Simulation summary

Crystal; Space group; Method; Remark; Highest zone-center phonon frequency [cm-1]; measured
tetragonal intermetallic CoNi2In3; P4/mmm, no. 123; PET-OMat-S (machine-learned potential); without LO-TO splitting; 182; -
orthorhombic intermetallic TaVNi6; Cmmm, no. 65; DFT-HSE06; without LO-TO splitting; 287; -
α-PbO2-type SnO2; -; DFT-PBEsol; without LO-TO splitting; 713; SnO2 (rutile, P42/mnm): highest zone-centre phonon = 776 cm⁻¹ (single crystal, B2g, Raman)
rhombohedral zirconium indium nitride Zr2InN; R-3m, no. 166; DFT-PBEsol; without LO-TO splitting; 528; -